| compound | space group | system | functional | remark | result |
|---|---|---|---|---|---|
| alpha-quartz SiO2 | P3221 | Ag on Si's site, charge -2, spin 1/2, about C2 symmetry, nucleus: O with 1 Si at 1.55 Å and 1 Ag at 2.19 Å, 2.19 Å from the atom with the most spin, mean of 2 alike | HSE06 | - | ¹⁷O A_iso -40.0 MHz; anisotropic ¹⁷O hyperfine coupling constant b (A∥ = a + 2b) -13.0 MHz; e²qQ/h for ¹⁷O -3.11 MHz; quadrupole asymmetry parameter 0.81; integrated spin magnetization in the atom's Voronoi volume 0.075 electrons; site-projected net spin of s character (PAW sphere) 0.005 electrons |
| an O vacancy in amorphous In-Ga-Zn oxide (In:Ga:Zn = 3:2:1) | - | mean over 3 sites with 2 In + 1 Ga around the O site | HSE06 | a learned potential made the glass; not checked against measurements; the RPA puts such levels lower in energy; some of its traps are shallow in r2SCAN, and may ionise in a larger cell | transition level (2+/0) below E_c -0.28 eV; +2/0 defect level depth below the conduction band edge (positive = below E_C), after any hop to a lower-energy site in each charge state -0.30 eV; depth of the +2/0 charge-transition level below the conduction-band minimum, same site for both charge states -0.22 eV |
| gas-phase reaction TiI(OMe)3 → Ti(OMe)3 + I | - | - | ωB97M(2)//PBE0-D3(BJ) | - | bond strength as the dissociation enthalpy at T = 298 K 284.8 kJ/mol |
| gas-phase reaction [ZnH(NMe2)]2 → 2 ZnH(NMe2) | - | - | a collision-limit estimate on r2SCAN-D4//PBE0-D3(BJ) | not checked against measurements | upper-limit estimate of log10(k_∞ / s⁻¹) at T = 200 °C 3.8; upper-limit estimate of log10(k_∞ / s⁻¹) at T = 300 °C 6.4; upper-limit estimate of log10(k_∞ / s⁻¹) at T = 400 °C 8.1 |